| compound | space group | functional | remark | ω_max(Γ) [cm⁻¹] |
|---|---|---|---|---|
| rhombohedral In4BN2Sb3 | R3m | PET-OMat-S (machine-learned potential) | without LO-TO splitting | 1080 |
| CdMg3S3Se | R3m | DFT (PBEsol) | without LO-TO splitting | 374 |